Crystal & Space group & System & Method & Remark & CBM effective mass [mₑ] & experiment \\
\hline
hexagonal Mo2SSe3 & P-6m2 & -1.5% isotropic strain within the (0001) plane & GFN1-xTB (tight binding) & doubtful: it relaxed to a cell whose proportions differ from the given one's by over 8% & 1.40 & - \\
trigonal HgCd2F6 & P-3m1 & +1.5% isotropic strain within the (0001) plane & LDA & - & 0.35 & - \\
orthorhombic chromic anhydride & Ama2 & ε = +3% along [100], all other strain components zero & optB88-vdW & doubtful & 4.76 & - \\
In4Se3S & P3m1 & - & LDA & doubtful: the gap is so narrow that the bands may be inverted & 0.06 & - \\
rhombohedral ZnGaScO4 & R3m & - & r2SCAN & - & 0.36 & - \\
Mg5S4Te & I-4m2 & - & vdW-DF-cx & - & 0.27 & - \\
rhombohedral Hf8O13 & R-3 & +0.8% isotropic strain within the (10-10) plane & PBE & doubtful & 0.72 & - \\
orthorhombic ZrHf2SiO8 & C222 & - & LAK & - & 0.86 & - \\
monoclinic BiSb3Se4Te2 & Pm & +1.5% isotropic strain within the (001) plane & PBE+D3(BJ) & doubtful: the gap is so narrow that the bands may be inverted & 0.12 & - \\
rhombohedral B2NP & R3m & - & r2SCAN & - & 0.40 & - \\
trigonal Ga3P2As & P3m1 & sheared by +4.5% between the [11-20] and [0001] axes & LDA & - & 0.17 & - \\
tetragonal barium aluminum tantalate & P4/mmm & fixed Sr2AlTaO6 cell & PBEsol & doubtful & 0.40 & - \\
Ga3AlP3As & Cm & -1.5% biaxial strain in the (001) plane & r2SCAN & doubtful & 0.17 & - \\
monoclinic SnGe4Te5 & Cm & - & PBE & - & 0.23 & - \\
BiIn3O6 & R3 & +2.4% biaxial strain in the (11-20) plane, other dimensions held & PBE & - & 1.05 & - \\
orthorhombic AlGaInP3 & Imm2 & -1.5% isotropic strain within the (001) plane & PBE+D3(BJ) & - & 0.13 & - \\
monoclinic Al2Y5LaO12 & Cm & sheared by +3.38% between the [001] and [010] axes & r2SCAN & - & 0.57 & - \\
Pb2ZrTiO6 & Pmm2 & -2.25% biaxial strain in the (001) plane & PBEsol & doubtful & 1.06 & - \\
trigonal ZnGe2HfO5 & P3m1 & - & rVV10 & doubtful: the gap is so narrow that the bands may be inverted & 0.60 & - \\
tetragonal yttrium oxide chloride & - & +1.5% isotropic strain within the (001) plane & rev-vdW-DF2 & - & 0.86 & - \\
orthorhombic AlInSc2N4 & Pmmm & +1.5% isotropic strain within the (001) plane & AM05 & - & 0.27 & - \\
monoclinic Al3Ga2InP6 & Pm & +1% isotropic strain within the (010) plane & GLLB-SC & doubtful & 0.40 & - \\
orthorhombic BaCl2 & Pnma & - & PBE & doubtful: the result may have an error that comes from the set-up or the analysis & 0.55 & - \\
Sb2GeO5 & Cmc21 & - & PBE & doubtful & 1.14 & - \\
monoclinic AsPO5 & Cc & - & PBE & - & 0.74 & - \\
orthorhombic GeSi2O6 & C222 & +1% [010] uniaxial strain & PBE & - & 0.54 & - \\
monoclinic Zn2PbSeTe2 & Cm & - & PBEsol & - & 0.41 & - \\
BaCaTi2O6 & Imm2 & - & PBE & - & 0.92 & - \\
rhombohedral AlGaO3 & R3m & - & r2SCAN & - & 0.31 & - \\
zinc blende gallium monoarsenide & F-43m & -3% isotropic strain within the (001) plane & r2SCAN & - & 0.06 & unstrained GaAs (F-43m): electron mass 0.067 m_e (bulk) \\
trigonal Zn6HgCdS8 & P3m1 & sheared by +6.75% between the [11-20] and [1-100] axes & PBEsol & - & 0.15 & - \\
trigonal CdPbSSe & P3m1 & -1% [11-20] uniaxial strain & SCAN & doubtful & 0.28 & - \\